Simulation summary

Ag2Sb2S5 in P-1 by r2SCAN => number of 4d electrons per silver atom in filled states 9.8, occupied Ag 4d band center relative to the valence band maximum -3.58 eV, number of 5s electrons per antimony atom in filled states 1.9, occupied Sb 5s band center relative to the valence band maximum -8.65 eV, number of 5p electrons per antimony atom in filled states 2.4, number of 3p electrons per sulfur atom in filled states 4.6
NiPa4O10 in P-1 by r2SCAN+U => spin polarization P at the Fermi energy -98 %
YB in P4/mmm by r2SCAN => ρ × λ (worst axis) 53.0 ×10⁻¹⁶ Ω m², current spin polarisation P 4 %
Sr2ZrO2S2 in I4/mmm by r2SCAN + spin-orbit coupling => linear spin-splitting coefficient of the conduction band 0.00 eV Å
RbTaTeO6 in Imma by r2SCAN => splitting of the top two valence bands 0.00 eV
chalcopyrite BeSnAs2 in I-42d by r2SCAN => ab-plane hole mass 0.30 m_0, m*h,∥c 0.36 m_0
Cs2RbAgCl4 in Cmcm by r2SCAN+rVV10 => shortest Ag–Cl distance 2.58 angstrom, shortest Cs–Cl distance 3.27 angstrom, shortest Rb–Cl distance 3.35 angstrom
Mg2Al3Sn in R-3m by r2SCAN => DOS at EF 0.42 per eV per atom
Sc2FeCu in Fm-3m by r2SCAN => total magnetic moment per atom 0.00 μB per atom
MnGaAlSe4 in I-4 by r2SCAN+rVV10 => average Mn Bader charge 1.13 e, average Ga Bader charge 1.09 e, average Al Bader charge 2.22 e, average Se Bader charge -1.11 e
Nb5W4Mn in P4/mmm by r2SCAN => atomic volume 16.6 Å³/atom
ScHf3Al8 in P3m1 by r2SCAN => plasma energy 2.74 eV, square root of the mean-square Fermi velocity 3.54 ×10⁵ m/s, resistivity–mean free path product (ρλ) 24.9 ×10⁻¹⁶ Ω m², minimum plasma frequency 2.59 eV, ωp,max 2.81 eV, product of resistivity and electron mean free path along the most favourable axis 23.2 ×10⁻¹⁶ Ω m²